First-principles data

At the SevenNet-0 (machine-learned potential) level, hexagonal Ta2NbB6 in #191 shows an arithmetic mean of the Voigt and Reuss shear moduli of 94.32 GPa, a VRH Young's modulus of 256.0 GPa, an elastic constant C11 of 479.9 GPa, an elastic constant C12 of 261.9 GPa, an elastic constant C13 of 198.9 GPa and an elastic constant C33 of 426.9 GPa.